Simulation summary

Formula; Space group; Method; K_0 [GPa]
Y12Co5Ga; Immm; DFT (r2SCAN); 56
CoNi3Si8; Pm-3m; DFT (r2SCAN); 177